Computed values

ordered Na0.8Cs0.2I (Immm) by DFT-r2SCAN → minimum optical phonon frequency ω_min at the Γ point (imaginary modes negative) -25.15 1/cm
CdAg2SiSe4 (I-42m), +1% [001] uniaxial strain, lateral dimensions fixed by DFT-r2SCAN → minimum optical phonon frequency ω_min at the Γ point (imaginary modes negative) 29.29 1/cm
Ru4W3Ta2 (P-3m1) by DFT-r2SCAN → E_f 0.02 eV/atom
InTlK2O4 (P2/m) by r2SCAN+D3(BJ)-ATM → V/N 15.0 A^3/atom
ordered Mg0.25Cd0.75Se0.25S0.75 (R3m) by DFT-HSE06 → computed E_gap 2.42 eV
MnZrSr2O6 (Fm-3m) by AM05+U+SOC (remark: not the ground state) → magnetic moment 0.30 μB per atom
Cu3TiS4 (P-43m) by SOGGA → V/N 19.0 A^3/atom
Sc2TeSe (R-3m) by DFT-r2SCAN → density ρ 5.386 g/cm3, mean NN distance 2.769 Å, cell parameter a 4.000 Å, cell parameter along the c axis 19.79 Å, shortest interatomic distance involving Sc 2.692 Å
AcSBr (P4/nmm), +2.4% [001] uniaxial strain by r2SCANh → V/N 32.5 A^3/atom
SnIn2CaO6 (R3) by MACE-MPA-0 (machine-learned potential) → E_f -2.05 eV/atom
magnesium orthosilicate (Mg2SiO4) (Cmc21), external pressure of 5 GPa by MS1 → computed minimum direct band gap 5.763 eV; vs observed: Mg2SiO4 (forsterite, Pnma) at ambient pressure: band gap = 8.4 eV (single crystal)
Ga3AlP4 (R3m), -1.6% uniaxial strain along [0001] by HSEsol → computed E_gap 2.00 eV
HfTiSb (I4mm) by DFT-PBEsol → density of states N(E) averaged over approximately EF ± 0.2 eV 1.009 states/eV per atom, mean Fermi velocity ⟨vF⟩ 2.405 10⁵ m/s, GH 65.67 GPa, Young's modulus (Voigt–Reuss–Hill average) 167.5 GPa, second-order elastic constant C11 182.0 GPa, second-order elastic constant C12 109.9 GPa
Al2Ti6P (P-62m) by PET-OMat-S (machine-learned potential) → second-order elastic constant C44 77.41 GPa, ν_VRH 0.290, polycrystalline longitudinal sound velocity 6.869 km s⁻¹, transverse acoustic velocity vT in polycrystalline form 3.732 km s⁻¹, θD^el 488.4 K
Sn2CsF5 (I4/mmm) by DFT-r2SCAN → density ρ 5.140 g/cm3, mean NN distance 2.377 Å, cell parameter a 4.564 Å, cell parameter along the c axis 14.43 Å, ⟨dNN⟩ (Sn site, 5-fold coordination) 2.307 Å
ordered Ga0.75Al0.25P0.75Sb0.25 (Amm2) by GFN1-xTB (tight binding) → θD^el 334.9 K
Ag2CaSiSe2S2 (C2) by DFT (LDA) → V/N 21.2 A^3/atom
AlB4N5 (I-4m2), -1.5% equibiaxial strain in (001) by M06-2X → computed E_gap 7.47 eV
K4TeSe (P4/mmm) by DFT-HSE06 → minimum optical phonon frequency ω_min at the Γ point (imaginary modes negative) 66.79 1/cm
CaLa2Ga (P4mm) by DFT (LDA) (remark: doubtful: it includes the strain energy of another functional's geometry) → E_f -0.19 eV/atom
GaMg2Si (Amm2) by DFT (LDA) → density of states N(E) averaged over approximately EF ± 0.2 eV 0.224 states/eV per atom, mean Fermi velocity ⟨vF⟩ 8.204 10⁵ m/s
Pb3SrS4 (Cmmm) by PET-OMat-S (machine-learned potential) → K0 50 GPa
molybdenum diphosphide (MoP2) (C2/m), external pressure of 12 GPa by DFT-r2SCAN → V/N 13.8 A^3/atom
PdOsLa2 (Amm2) by DFT-HSE06 → computed E_gap 0.00 eV
Ga4InN3As2 (R3m) by PET-OMAD-S (machine-learned potential) → second-order elastic constant C44 37.03 GPa, ν_VRH 0.337, Vickers hardness (empirical model) 5.559 GPa, polycrystalline longitudinal sound velocity 5.014 km s⁻¹, transverse acoustic velocity vT in polycrystalline form 2.487 km s⁻¹, θD^el 327.5 K
ordered Cd0.75Zn0.25Se0.25Te0.75 (Pmm2) by DFT-HSE06 → computed E_gap 1.53 eV
Mo4C2SiGe (P-6m2) by PET-OMat-S (machine-learned potential) → second-order elastic constant C44 126.9 GPa, ν_VRH 0.329, polycrystalline longitudinal sound velocity 6.358 km s⁻¹, transverse acoustic velocity vT in polycrystalline form 3.211 km s⁻¹, θD^el 454.6 K
PrOF (P4/nmm) by SevenNet-l3i5 (machine-learned potential) → minimum optical phonon frequency ω_min at the Γ point (imaginary modes negative) 82.09 1/cm
Au2Cu (C2/m), at the lattice parameters of PdAu2 by DFT-r2SCAN → computed E_gap 0.00 eV
GaNiLa2 (R3m) by SCAN+rVV10 → E_f -0.46 eV/atom
In3GaS4Te2 (P1) by DD-RSH-CAM → computed E_gap 2.60 eV
Au2MoMg (P4/mmm) by BLYP → V/N 17.9 A^3/atom